{"compound": "MgTiO₃ (magnesium titanium trioxide)", "system": "thin film exposing the (0001) face, ≈9-Å-thick layer", "method": "rev-vdW-DF2", "ionization potential (IP) [eV]": 4.59}
{"compound": "ZnMgO₂(11-20)", "space_group": "P3m1, #156", "system": "6.5 Å thick", "method": "DFT-PBEsol", "ionization potential (IP) [eV]": 5.73}
{"compound": "TiZrS₆", "space_group": "Pm, #6", "system": "2D slab, N = 2 layers", "method": "DFT (LDA)", "remark": "doubtful", "ionization potential (IP) [eV]": 5.93}
{"compound": "Sn₃S₂O₄", "system": "2D slab", "method": "DFT-PBE", "ionization potential (IP) [eV]": 7.48}
{"compound": "Si3GeSn2", "space_group": "I-4m2", "system": "(100) surface, 4.1 Å film, hydrogen-capped", "method": "DFT-PBEsol", "ionization potential (IP) [eV]": 4.84}
{"compound": "BP", "space_group": "R-3m", "system": "(11-20) surface, 9.7 Å film", "method": "DFT-PBE", "ionization potential (IP) [eV]": 5.32}
{"compound": "GeCrTe3", "space_group": "R-3", "system": "sheet, 2 layers", "method": "DFT (LDA)", "ionization potential (IP) [eV]": 5.21}
{"compound": "ScNbP2Br2", "space_group": "Pm", "system": "sheet, 3 layers", "method": "HSE03", "remark": "doubtful", "ionization potential (IP) [eV]": 5.91}